Computed values

Task: estimate the HSE06 result for a Ge DB backed by three O atoms near the Ge(001)/GeO₂ interface (3.7 Å into the amorphous GeO2 from interface 2, total charge 0, reaction: Ge• + HF → Ge-F + H) (remark: one path at one site in one model; the path isn't fully converged; not checked against measurements).
Answer: energy at the top of the minimum-energy path relative to the unreacted neutral dangling bond and isolated HF 1.52 eV